Computed values

ordered Mg0.5Zn0.5O (P3m1) by HSE06 => calculated energy gap 3.52 eV [measured: Mg0.5Zn0.5O (alloy): band gap = 4.5 eV (film)]
PbCd3S2Te2 (P3m1), constrained to the HgCd3S2Te2 lattice by HSE12s => calculated energy gap 1.21 eV
W4Ag (I4/mmm) by rev-vdW-DF2 => formation energy 0.45 eV per atom
MgPdNiIn (F-43m) by SevenNet-l3i5 (machine-learned potential) => bulk modulus B_0 114 GPa
Mg5ZnO6 (R32), +0.5% biaxial strain in the (0001) plane by r2SCAN => a 6.049 angstrom, cell parameter along the c axis 12.58 angstrom, density ρ 3.534 g/cc, mean NN distance 2.014 angstrom, shortest center-to-vertex distance in the Mg coordination polyhedron 2.011 angstrom, maximum distance from Mg to its first-shell neighbors 2.097 angstrom
Te2Se (R3m), P = 0.5 GPa by r²SCAN+D3(BJ) => a 4.048 angstrom, cell parameter along the c axis 19.19 angstrom, density ρ 6.111 g/cc, mean NN distance 2.891 angstrom, shortest center-to-vertex distance in the Te coordination polyhedron 2.838 angstrom, maximum distance from Te to its first-shell neighbors 2.997 angstrom
ScNbV4 (F-43m) by PBEsol => formation energy 0.13 eV per atom
NaAgYInI6 (R3), (0001) biaxial strain, ε = +2% by PBEsol => strain energy 1.882 meV atom⁻¹, average in-plane stress (tensile positive) 0.407 GPa
ordered K1.25Li0.75O (P-43m) by r2SCAN => V/N 17.6 Å³ per atom
Cs2NaAlF6 (Fm-3m) by B3LYP => calculated minimum direct band gap 9.098 eV
ordered GaTe0.5S0.5 (P63mc), P = 1 GPa by r²SCAN+D3(BJ) => calculated energy gap 1.02 eV
SiC (Cmmm), (001) biaxial strain, ε = +1.6% by r²SCAN+D3(BJ) => lowest Γ-point phonon frequency excluding acoustic modes (imaginary reported as negative) 262.4 1/cm
Zr3TiO (Pm-3m) by HSEsol+SOC => lowest Γ-point phonon frequency excluding acoustic modes (imaginary reported as negative) 169.8 1/cm
AgAlSiTe4 (I-4) by DD-RSH-CAM => calculated minimum direct band gap 2.497 eV
Sc2Cu2GeSn (P3m1) by PET-OMAD-S (machine-learned potential) => C44 73.21 GPa, Voigt-Reuss-Hill Poisson ratio ν_VRH 0.231, longitudinal sound velocity v_l (polycrystalline) 5.295 km s⁻¹, transverse acoustic velocity v_T in polycrystalline form 3.131 km s⁻¹, Debye temperature from elastic constants 400.2 K
CuBi2ReO6 (C2/m) by HSE06 => calculated energy gap 1.49 eV